In₃AuO₆ (C2/m) (bands: hse06, direction: fastest, kelvin: 300, field: 280, length: 50) was studied in ensemble Monte Carlo (on r2SCAN's valleys corrected by HSE06), where its maximum electron drift velocity equals 2.24 10⁷ cm/s, its field strength at which the electron drift velocity rises to 90% of its maximum equals 160 kV/cm, its electron vd (280 kV/cm) equals 2.23 10⁷ cm/s, its electron ⟨E⟩ at 280 kV/cm equals 0.374 eV, its average electron velocity over the first 50 nm at 280 kV/cm equals 2.36 10⁷ cm/s and its Monte Carlo electron mobility along the field equals 340 cm²/(V s). Within ensemble Monte Carlo (on r2SCAN's valleys corrected by HSE06), CrVO4-type VInO₄ is found to have a maximum electron drift velocity of 0.62 10⁷ cm/s, a field strength at which the electron drift velocity rises to 90% of its maximum of 1200 kV/cm, a Monte Carlo electron mobility along the field of 14 cm²/(V s), an electron ⟨E⟩ at 300 kV/cm of 0.060 eV, an average electron velocity over the first 50 nm at 300 kV/cm of 0.30 10⁷ cm/s and an electron vd (300 kV/cm) of 0.30 10⁷ cm/s. LiHg2GaS4 (I-42m) was studied in ensemble Monte Carlo (on r2SCAN's valleys corrected by HSE06), where its maximum electron drift velocity equals 1.69 10⁷ cm/s, its average electron velocity over the first 50 nm at 100 kV/cm equals 1.92 10⁷ cm/s and its electron vd (100 kV/cm) equals 1.60 10⁷ cm/s. RhSbAs (P21/c) (bands: hse06, direction: fastest, kelvin: 300, field: 100, length: 50, height: 0.085) was studied in ensemble Monte Carlo (on r2SCAN's valleys corrected by HSE06, with an input set by hand) (remark: with an input chosen by hand), where its maximum electron drift velocity equals 0.46 10⁷ cm/s, its field strength at which the electron drift velocity rises to 90% of its maximum equals 13 kV/cm, its electron velocity roll-off from the peak field Ep to 2E_p equals 5 %, its electron vd (100 kV/cm) equals 0.42 10⁷ cm/s, its electron ⟨E⟩ at 100 kV/cm equals 0.143 eV and its average electron velocity over the first 50 nm at 100 kV/cm equals 0.47 10⁷ cm/s. GaY₃S₆ (Cmc2₁) was studied in ensemble Monte Carlo (on r2SCAN's valleys corrected by HSE06) (remark: with couplings borrowed from higher states), where its maximum electron drift velocity equals 0.69 10⁷ cm/s, its field strength at which the electron drift velocity rises to 90% of its maximum equals 280 kV/cm, its Monte Carlo electron mobility along the field equals 45 cm²/(V s), its electron ⟨E⟩ at 100 kV/cm equals 0.050 eV, its average electron velocity over the first 50 nm at 100 kV/cm equals 0.344 10⁷ cm/s and its electron vd (100 kV/cm) equals 0.35 10⁷ cm/s. Within ensemble Monte Carlo (on r2SCAN's valleys corrected by HSE06, with an input set by hand), MgZn2S3 (Cmc21) (bands: hse06, direction: fastest, kelvin: 300, field: 100, length: 50, mass: 0.22, screening: 0.09) (remark: with an input chosen by hand) is found to have a maximum electron drift velocity of 1.74 10⁷ cm/s, a field strength at which the electron drift velocity rises to 90% of its maximum of 90 kV/cm, an electron peak-velocity field of 120 kV/cm, an electron velocity roll-off from the peak field Ep to 2E_p of 37 %, an electron vd (100 kV/cm) of 1.67 10⁷ cm/s and an electron ⟨E⟩ at 100 kV/cm of 0.183 eV. AlLaCaO₄ (I4mm) (bands: r2scan, direction: fastest, kelvin: 300, field: 300, length: 50) was studied in Monte Carlo on r2SCAN's valleys, where its maximum electron drift velocity equals 1.46 10⁷ cm/s, its field strength at which the electron drift velocity rises to 90% of its maximum equals 860 kV/cm, its electron vd (300 kV/cm) equals 0.84 10⁷ cm/s, its electron ⟨E⟩ at 300 kV/cm equals 0.059 eV, its average electron velocity over the first 50 nm at 300 kV/cm equals 0.825 10⁷ cm/s and its Monte Carlo electron mobility along the field equals 56 cm²/(V s). Within ensemble Monte Carlo (on r2SCAN's valleys corrected by HSE06), SnSrO₂ (Pmmn) (remark: with the atoms held under strain, still rising where the simulation ends) is found to have a maximum electron drift velocity of 1.38 10⁷ cm/s. ordered Mg₀.₅Zn₀.₅O (P3m1) was studied in ensemble Monte Carlo (on r2SCAN's valleys corrected by HSE06), where its maximum electron drift velocity equals 2.67 10⁷ cm/s, its field strength at which the electron drift velocity rises to 90% of its maximum equals 340 kV/cm, its Monte Carlo electron mobility along the field equals 370 cm²/(V s), its electron ⟨E⟩ at 300 kV/cm equals 0.221 eV, its average electron velocity over the first 50 nm at 300 kV/cm equals 2.04 10⁷ cm/s and its electron vd (300 kV/cm) equals 2.20 10⁷ cm/s. Ga2TeSe2 (Cc) (bands: hse06, direction: fastest, kelvin: 300, field: 100, length: 50) was studied in ensemble Monte Carlo (on r2SCAN's valleys corrected by HSE06), where its maximum electron drift velocity equals 0.99 10⁷ cm/s, its field strength at which the electron drift velocity rises to 90% of its maximum equals 15 kV/cm, its electron velocity roll-off from the peak field Ep to 2E_p equals 12 %, its electron vd (100 kV/cm) equals 0.71 10⁷ cm/s, its electron ⟨E⟩ at 100 kV/cm equals 0.415 eV and its average electron velocity over the first 50 nm at 100 kV/cm equals 1.87 10⁷ cm/s. InYSe₃ (R3m) (bands: hse06, direction: fastest, kelvin: 300, field: 100, length: 50, height: 0.3) was studied in ensemble Monte Carlo (on r2SCAN's valleys corrected by HSE06, with an input set by hand) (remark: with an input chosen by hand), where its maximum electron drift velocity equals 0.99 10⁷ cm/s, its field strength at which the electron drift velocity rises to 90% of its maximum equals 31 kV/cm, its electron peak-velocity field equals 42 kV/cm, its electron velocity roll-off from the peak field Ep to 2E_p equals 31 %, its electron vd (100 kV/cm) equals 0.61 10⁷ cm/s and its electron ⟨E⟩ at 100 kV/cm equals 0.316 eV. Within ensemble Monte Carlo (on r2SCAN's valleys corrected by HSE06), InZn₂SbO₆ (R3) is found to have a maximum electron drift velocity of 2.59 10⁷ cm/s, a field strength at which the electron drift velocity rises to 90% of its maximum of 270 kV/cm, a Monte Carlo electron mobility along the field of 210 cm²/(V s), an electron ⟨E⟩ at 300 kV/cm of 0.487 eV, an average electron velocity over the first 50 nm at 300 kV/cm of 2.32 10⁷ cm/s and an electron vd (300 kV/cm) of 2.50 10⁷ cm/s. Within ensemble Monte Carlo (on r2SCAN's valleys corrected by HSE06, with an input set by hand), AlMg₂CuTe₄ (I-42m) (bands: hse06, direction: fastest, kelvin: 300, field: 20, length: 50, height: 0.33) (remark: with an input chosen by hand) is found to have a maximum electron drift velocity of 1.37 10⁷ cm/s, a field strength at which the electron drift velocity rises to 90% of its maximum of 23 kV/cm, an electron peak-velocity field of 32 kV/cm, an electron velocity roll-off from the peak field Ep to 2E_p of 25 %, an electron vd (20 kV/cm) of 1.15 10⁷ cm/s and an electron ⟨E⟩ at 20 kV/cm of 0.078 eV. Within ensemble Monte Carlo (on r2SCAN's valleys corrected by HSE06), ScY₂N₃ (P-3m1) (remark: with imaginary phonons left out, still rising where the simulation ends) is found to have a maximum electron drift velocity of 2.80 10⁷ cm/s. Within ensemble Monte Carlo (on r2SCAN's valleys corrected by HSE06), Sc₅AgS₈ (F-43m) is found to have a maximum electron drift velocity of 0.883 10⁷ cm/s, a field strength at which the electron drift velocity rises to 90% of its maximum of 220 kV/cm, a Monte Carlo electron mobility along the field of 78 cm²/(V s), an electron ⟨E⟩ at 100 kV/cm of 0.058 eV, an average electron velocity over the first 50 nm at 100 kV/cm of 0.52 10⁷ cm/s and an electron vd (100 kV/cm) of 0.54 10⁷ cm/s. Within Monte Carlo on r2SCAN's valleys, Pd₂BaS₄ (P2₁/m) (bands: r2scan, direction: fastest, kelvin: 300, field: 20, length: 50) (remark: with imaginary phonons left out) is found to have a maximum electron drift velocity of 0.51 10⁷ cm/s, a field strength at which the electron drift velocity rises to 90% of its maximum of 120 kV/cm, an electron vd (20 kV/cm) of 0.11 10⁷ cm/s, an electron ⟨E⟩ at 20 kV/cm of 0.044 eV, an average electron velocity over the first 50 nm at 20 kV/cm of 0.11 10⁷ cm/s and a Monte Carlo electron mobility along the field of 57 cm²/(V s).